Computed values

formula & space group & case & theory & volume [Å³ per atom] \\
\hline
MgCdTe$_{2}$ & R3m, #160 & uniaxial strain ε = -2% along [0001] & BEEF-vdW & 35.7 \\